Calculated properties

Formula & Case & Method & Remark & Result \\
\hline
Si–H bond-breaking reaction of SiH(GeH$_{3}$)$_{2}$–H, a cluster model for SiGe, with NH$_{2}$O⁻(aq) & microsolvated by 3 extra waters, 1 mol/L etchant, associative route, not the most favorable path found & PBE0-D3(BJ)/SMD//B3LYP-D4 & this method missed its lab check; rough, as a constrained structure stands in for a saddle & Gibbs free energy barrier at 25 °C (largest rise from the reactants or any preceding minimum) 76.2 kJ/mol \\
Sn-O bond breaking by HF(aq) in SnO$_{2}$ modeled as a Sn(OH)$_{3}$-OSn(OH)$_{3}$ cluster & with 6 extra explicit water molecules and 1 M etchant, route where the new group first attaches to the metal & r²SCAN-D4/SMD//B3LYP-D4 & this method missed its lab check; the vibrations don't confirm a saddle; the metal has fewer neighbors than in many solids, so may react far more easily than its film; the metal may hold too few waters; ωB97M-V's barriers on metals are below measured ones; forms with a further bridge, which can be much lower, were left out & Gibbs free energy barrier at 25 °C (largest rise from the reactants or any preceding minimum) 55.5 kJ/mol; log10 of the Eyring rate constant per bond (s⁻¹) at 25 °C and 1 M etchant 3.1 \\
wet-chemical oxidation of the Ge–Ge bond in the germanium model GeH(GeH$_{3}$)(OH)-GeH$_{3}$ with aqueous H$_{2}$SO$_{5}$ as the oxidant & 3 additional explicit water molecules, 1 M preassociated etchant, stepwise oxidation & PBE0-D3(BJ)/SMD//B3LYP-D4 & this method missed its lab check; B3LYP-D4 and ωB97M-V disagree, so the saddle may be misplaced; ωB97M-V's barriers for Ge and SiGe are far above those from measured etch rates & Gibbs free energy barrier at 25 °C (largest rise from the reactants or any preceding minimum) 88.9 kJ/mol; log10 of the per-bond transition state theory rate in s⁻¹ at 25 °C with 1 M preformed etchant complex -2.8 \\
Si-C bond-breaking step in wet etching of low-k SiCOH (modeled by the Si(OH)$_{3}$-CH$_{3}$ cluster) by aqueous OH⁻ & cluster-continuum, 1 added explicit waters, etchant at 1 M, addition–elimination via an adduct & DLPNO-CCSD(T)/CBS//B3LYP-D4 plus ωB97M-V/SMD solvation & this method missed its lab check; B3LYP-D4 and ωB97M-V disagree, so the saddle may be misplaced; with so few waters the barrier may be far off & Gibbs free energy barrier at 25 °C (largest rise from the reactants or any preceding minimum) 113.5 kJ/mol; log10 of the Eyring rate constant per bond (s⁻¹) at 25 °C and 1 M etchant -7.1 \\
Si-Ge bond breaking by HF(aq) in SiGe modeled as a Si(GeH$_{3}$)(OH)$_{2}$-GeH$_{3}$ cluster & microsolvated by 2 extra waters, 1 mol/L etchant, associative route, not the most favorable path found & PBE0-D3(BJ)/SMD//B3LYP-D4 & this method missed its lab check; ωB97M-V's barriers for Ge and SiGe are far above those from measured etch rates & Gibbs free energy barrier at 25 °C (largest rise from the reactants or any preceding minimum) 72.9 kJ/mol \\
aqueous-phase B–O bond breaking in the B(OH)F-OSi(OH)$_{3}$ borosilicate-glass cluster model by HF and H$_{3}$PO$_{4}$ & 3 additional explicit water molecules, 1 M preassociated etchant, alternative associative pathway, not the lowest path found & PBE0-D3(BJ)/SMD//B3LYP-D4 & this method missed its lab check; rough, as a constrained structure stands in for a saddle & Gibbs free energy barrier at 25 °C (largest rise from the reactants or any preceding minimum) 48.5 kJ/mol \\
rupture of the Si–N linkage upon H$_{2}$F$_{3}$⁻ attack on Si(NH$_{2}$)$_{2}$(OH)–N(SiH$_{3}$)$_{2}$ (a molecular model of silicon nitride) in aqueous media & 3 additional explicit water molecules, 1 M etchant, associative mechanism & r²SCAN-D4/SMD//B3LYP-D4 & this method missed its lab check; probably overstates the barrier, as another protonated group would leave first; ωB97M-V's Si-N barriers are far below those from measured etch rates & Gibbs free energy barrier at 25 °C (largest rise from the reactants or any preceding minimum) 74.7 kJ/mol; log10 of the Eyring rate constant per bond (s⁻¹) at 25 °C and 1 M etchant -0.3 \\
hydrolysis of the Si–O bond of Si(CH$_{3}$)(OH)$_{2}$-OSiH$_{3}$ (a low-k organosilicate cluster model) in aqueous solution & 1 further explicit water, in pure water, an alternative to the lowest path found, associative path & PBE0-D3(BJ)/SMD//B3LYP-D4 & this method missed its lab check & Gibbs free energy barrier at 25 °C (largest rise from the reactants or any preceding minimum) 125.0 kJ/mol \\